Calculated properties

crystal & space group & theory & result \\
\hline
ZrSmF₇ & P2₁, no. 4 & r2SCAN & Sm root mean square displacement (1D RMSD) at 298 K 0.077 angstrom; Zr root mean square displacement (1D RMSD) at 298 K 0.077 angstrom; F root mean square displacement (1D RMSD) at 298 K 0.144 angstrom \\
Co5PtS8 & F-43m & r2SCAN & Co root mean square displacement (1D RMSD) at 298 K 0.073 angstrom; Pt root mean square displacement (1D RMSD) at 298 K 0.077 angstrom; S root mean square displacement (1D RMSD) at 298 K 0.076 angstrom \\
CaSr₂BaSb₂O & I4mm, no. 107 & r²SCAN+rVV10 & Ba root mean square displacement (1D RMSD) at 298 K 0.108 angstrom; Sr root mean square displacement (1D RMSD) at 298 K 0.100 angstrom; Ca root mean square displacement (1D RMSD) at 298 K 0.127 angstrom; Sb root mean square displacement (1D RMSD) at 298 K 0.101 angstrom; O root mean square displacement (1D RMSD) at 298 K 0.102 angstrom \\
Bi₂EuS₄ & Pnma, no. 62 & r2SCAN & Eu root mean square displacement (1D RMSD) at 298 K 0.117 angstrom; Bi root mean square displacement (1D RMSD) at 298 K 0.120 angstrom; S root mean square displacement (1D RMSD) at 298 K 0.110 angstrom \\
NpCu₂Tl₂S₄ & C2/m, no. 12 & r2SCAN & Tl root mean square displacement (1D RMSD) at 298 K 0.170 angstrom; Cu root mean square displacement (1D RMSD) at 298 K 0.128 angstrom; Np root mean square displacement (1D RMSD) at 298 K 0.090 angstrom; S root mean square displacement (1D RMSD) at 298 K 0.107 angstrom \\
Sr4CoNbO8 & Cmmm & r²SCAN+U & Sr root mean square displacement (1D RMSD) at 298 K 0.076 angstrom; Co root mean square displacement (1D RMSD) at 298 K 0.052 angstrom; Nb root mean square displacement (1D RMSD) at 298 K 0.054 angstrom; O root mean square displacement (1D RMSD) at 298 K 0.081 angstrom \\
μ-Co₆Ta₇ & - & r2SCAN & Ta root mean square displacement (1D RMSD) at 298 K 0.062 angstrom; Co root mean square displacement (1D RMSD) at 298 K 0.065 angstrom \\
MgSiB₂O₆ & R-3, no. 148 & r2SCAN & Mg root mean square displacement (1D RMSD) at 298 K 0.069 angstrom; Si root mean square displacement (1D RMSD) at 298 K 0.052 angstrom; B root mean square displacement (1D RMSD) at 298 K 0.060 angstrom; O root mean square displacement (1D RMSD) at 298 K 0.062 angstrom \\
MoScO₄ & Pbcn, no. 60 & r²SCAN+U & Sc root mean square displacement (1D RMSD) at 298 K 0.074 angstrom; Mo root mean square displacement (1D RMSD) at 298 K 0.057 angstrom; O root mean square displacement (1D RMSD) at 298 K 0.076 angstrom \\
SrCaSn & Pnma & r2SCAN & Sr root mean square displacement (1D RMSD) at 298 K 0.122 angstrom; Ca root mean square displacement (1D RMSD) at 298 K 0.113 angstrom; Sn root mean square displacement (1D RMSD) at 298 K 0.107 angstrom \\
MnBi₆Te₁₀ & R-3m, no. 166 & r²SCAN+rVV10 & Bi root mean square displacement (1D RMSD) at 298 K 0.119 angstrom; Mn root mean square displacement (1D RMSD) at 298 K 0.123 angstrom; Te root mean square displacement (1D RMSD) at 298 K 0.109 angstrom \\
AlNbPd₂ & P4/mmm, no. 123 & r2SCAN & Pd root mean square displacement (1D RMSD) at 298 K 0.071 angstrom; Nb root mean square displacement (1D RMSD) at 298 K 0.068 angstrom; Al root mean square displacement (1D RMSD) at 298 K 0.073 angstrom \\
zinc-blende indium(III) antimonide & F-43m, no. 216 & r²SCAN+rVV10 & In root mean square displacement (1D RMSD) at 298 K 0.126 angstrom; Sb root mean square displacement (1D RMSD) at 298 K 0.116 angstrom \\
Mg3ZnO4 & R-3m & r2SCAN & Mg root mean square displacement (1D RMSD) at 298 K 0.064 angstrom; Zn root mean square displacement (1D RMSD) at 298 K 0.070 angstrom; O root mean square displacement (1D RMSD) at 298 K 0.066 angstrom \\
NiC2O4 & P21/c & r²SCAN+U & Ni root mean square displacement (1D RMSD) at 298 K 0.081 angstrom; C root mean square displacement (1D RMSD) at 298 K 0.076 angstrom; O root mean square displacement (1D RMSD) at 298 K 0.088 angstrom \\
ZnBa₂As₂ & Cmc2₁, no. 36 & r²SCAN+rVV10 & Ba root mean square displacement (1D RMSD) at 298 K 0.115 angstrom; Zn root mean square displacement (1D RMSD) at 298 K 0.120 angstrom; As root mean square displacement (1D RMSD) at 298 K 0.108 angstrom \\
Sr10(PO4)6S & P-3 & r2SCAN & Sr root mean square displacement (1D RMSD) at 298 K 0.093 angstrom; P root mean square displacement (1D RMSD) at 298 K 0.078 angstrom; O root mean square displacement (1D RMSD) at 298 K 0.116 angstrom; S root mean square displacement (1D RMSD) at 298 K 0.098 angstrom \\
Hg₂P₃Cl & C2/c, no. 15 & r2SCAN & Hg root mean square displacement (1D RMSD) at 298 K 0.130 angstrom; P root mean square displacement (1D RMSD) at 298 K 0.094 angstrom; Cl root mean square displacement (1D RMSD) at 298 K 0.147 angstrom \\
Ir₂ZrK₃O₉ & P6₃/mmc, no. 194 & r2SCAN & K root mean square displacement (1D RMSD) at 298 K 0.113 angstrom; Zr root mean square displacement (1D RMSD) at 298 K 0.067 angstrom; Ir root mean square displacement (1D RMSD) at 298 K 0.060 angstrom; O root mean square displacement (1D RMSD) at 298 K 0.089 angstrom \\
Cd₂SeS & P-4m2, no. 115 & r²SCAN+rVV10 & Cd root mean square displacement (1D RMSD) at 298 K 0.146 angstrom; Se root mean square displacement (1D RMSD) at 298 K 0.131 angstrom; S root mean square displacement (1D RMSD) at 298 K 0.129 angstrom \\
InTeBr & P2₁/c, no. 14 & r²SCAN+rVV10 & In root mean square displacement (1D RMSD) at 298 K 0.155 angstrom; Te root mean square displacement (1D RMSD) at 298 K 0.147 angstrom; Br root mean square displacement (1D RMSD) at 298 K 0.190 angstrom \\
Be₂TeSe & P-4m2, no. 115 & r2SCAN & Be root mean square displacement (1D RMSD) at 298 K 0.096 angstrom; Te root mean square displacement (1D RMSD) at 298 K 0.078 angstrom; Se root mean square displacement (1D RMSD) at 298 K 0.079 angstrom \\
BaSi₂P₂ & P4₂mc, no. 105 & r2SCAN & Ba root mean square displacement (1D RMSD) at 298 K 0.108 angstrom; Si root mean square displacement (1D RMSD) at 298 K 0.082 angstrom; P root mean square displacement (1D RMSD) at 298 K 0.088 angstrom \\
ZnRbCsBr₄ & P2₁/m, no. 11 & r²SCAN+rVV10 & Cs root mean square displacement (1D RMSD) at 298 K 0.202 angstrom; Rb root mean square displacement (1D RMSD) at 298 K 0.195 angstrom; Zn root mean square displacement (1D RMSD) at 298 K 0.168 angstrom; Br root mean square displacement (1D RMSD) at 298 K 0.200 angstrom \\